The initial uptake of MoCl5 after the inhibitor methanethiol (100 Pa; a layer with a one-molecule gap in each cell wherever it stays) on uncovered TiN(100) compared with amorphous SiO₂ having an OH density of 4.1 nm⁻² (p_precursor = 10 Pa) was studied in transition-state theory on r2SCAN+rVV10 (no better than guessing on published processes) (remark: this method missed its lab check on sticking probabilities; first steps on ideal surfaces, not a film's selectivity; one patch of a glass that a learned potential made; the slab has a lower form; this approach missed its lab check on selectivity; uptake on SiO2 may be too low; uptake on TiN(100) is rough), where its orders of magnitude in uptake-rate ratio, TiN(100) over SiO₂, at 250 °C equals 1.0 and its orders of magnitude in uptake-rate ratio, TiN(100) over SiO₂, at 400 °C equals 1.2.